Calculated properties

Formula	Theory	Remark	Modulus of elasticity in tension [GPa]	Mean coordination	Bond length (mean) [Å]	Formation energy [eV atom⁻¹]	Pressure [GPa]
non-crystalline B0.1C0.82H0.08 (ρ = 2.268 g/cm³)	r2SCAN+rVV10	a learned potential made the glass	287	3.24	1.477	0.442	1.1